* CH$_{3}$N(CH$_{3}$)CH$_{2}$C(CH$_{3}$)O on the (101) face of Al/Cu-terminated θ-CuAl$_{2}$: r²SCAN+rVV10//rev-vdW-DF2 (remark: the same calculation in rev-vdW-DF2 missed its lab check on binding energies) harmonic free energy of adsorption at 10 Pa (200 °C) -0.79 eV, harmonic free energy of adsorption at 10 Pa (300 °C) -0.46 eV, harmonic free energy of adsorption at 10 Pa (400 °C) -0.14 eV